Simulation summary

Calculations on gaseous InMe (name: methylindium) with binary-encounter-Bethe (BEB) theory on G0W0 levels//ωB97X-D3(BJ) (remark: this method missed its lab check) yield a peak total electron-impact ionisation cross-section of 8.44 Å².
With binary-encounter-Bethe (BEB) theory on G0W0 levels//ωB97X-D3(BJ), we obtain for gaseous TiCl3(NH3) (name: amminetrichlorotitanium) (remark: not checked against measurements) a peak total electron-impact ionisation cross-section of 17.4 Å² and an electron energy E_max at peak ionization cross section of 70 eV.
Calculations on gaseous GeMe3(NHMe) (name: trimethyl(methylamino)germane) with binary-encounter-Bethe (BEB) theory on G0W0 levels//ωB97X-D3(BJ) (remark: this method missed its lab check) yield a peak total electron-impact ionisation cross-section of 19.3 Å².
Calculations on gaseous Se(NHMe)(NEtMe) (name: (ethylmethylamido)(methylamido)selenium) with binary-encounter-Bethe (BEB) theory on G0W0 levels//ωB97X-D3(BJ) (remark: this method missed its lab check) yield a peak total electron-impact ionisation cross-section of 21.7 Å².